Crystal, Symmetry, Case, Functional, Remark, Electrical resistivity at 300 K [μΩ-cm], experimental value
V5Zn, "Cmmm, #65", -, PBEsol, -, 46.1, -
rock-salt TiC, Fm-3m, +0.75% uniaxial strain along [001], r2SCAN, -, 12.1, "unstrained TiC (NaCl type, Fm-3m): resistivity 50 μΩ cm"
Sc2NS, "P6_3/mmc, #194", -, PBEsol, -, 21.3, -
NiCu2, "I4/mmm, #139", -, PBEsol, -, 2.9, -
TaMo, "Fd-3m, #227", -, PBEsol, -, 6.1, -
AgAl, "Pm, #6", -, r2SCAN, -, 12.0, -
ZrTaAlC, "P-6m2, #187", -, r2SCAN, -, 39.5, -
Sr2IrZn, "Amm2, #38", -, PBEsol, -, 23.5, -
ordered Hf0.5Zr1.5Ga, "Fmm2, #42", -, PBEsol, -, 37.3, -
MoGaB4, "Immm, #71", -, PBEsol, -, 25.6, -
ordered Mg0.5Zn0.5Sc, "Fm-3m, #225", -, PBEsol, doubtful: two programs disagree under PBEsol, 47.6, -
CaTaIr2Al, "I-4m2, #119", lattice fixed to that of CaZrIr2Al, PBEsol, -, 43.5, -
Ca4ZnIn, "P4/mmm, #123", -, PBEsol, -, 32.0, -
Li2AuGa, F-43m, -, PBEsol, -, 8.4, -
TiWGeSi3, "P4mm, #99", -, PBEsol, -, 16.5, -
RuCu4, "I4/mmm, #139", -, r2SCAN, -, 13.7, -